Calculated properties

amorphous oxide with a metal composition of In:Ga:Zn = 2:3:1, hydroxyl's O at interstitial H (charge +1) / LAK with a full core hole on r²SCAN geometries (remark: such values missed their lab check; a learned potential made the glass; some sites aren't minima in HSE06; some sites include a lasting rearrangement of the glass) / mean change in the first moment of the O K-edge absorption spectrum of each atom on introducing the defect, over the 6 O atoms bonded to 3 In: 0.94 eV / change in centroid energy of an atom's O K-edge absorption on introducing the defect, averaged over the 9 sites with a first coordination shell of 1 In and 1 Ga: 0.94 eV / change in centroid energy of an atom's O K-edge absorption on introducing the defect, averaged over the 3 sites with a first coordination shell of 1 In and 2 Ga: 1.22 eV / O K-edge XANES centre-of-gravity shift relative to the defect-free host at the same atom, averaged over the 4 sites coordinated by 1 In, 1 Ga and 1 Zn: 0.83 eV